DFT results

Crystal & Space group & Method & Result \\
\hline
LiSrMnCl₆ & C2 & r²SCAN+U+rVV10 & separation of the two highest valence bands in the VBM spin channel 0.41 eV; depth of the opposite-spin valence-band top below the VBM 0.52 eV \\
PuRu3C & Pm-3m & r2SCAN & modulus of the Pu atomic spin moment with SO coupling 3.89 μ_B \\
TTB-type K₂CeNb₅O₁₅ & - & r²SCAN+U & DOS effective mass m_d* of the conduction band 2.6 mₑ; effective density of states for electrons at T = 300 K 1.1e+20 cm^-3; energy offset of the next same-spin conduction band 0.00 eV; energy of the opposite-spin conduction band minimum above the CBM 0.01 eV; hole effective mass 41 mₑ; density of states effective mass of holes 11 mₑ \\
FeIr₅In₄ & P4/mmm & r2SCAN & cell volume per atom 16 Å3/atom \\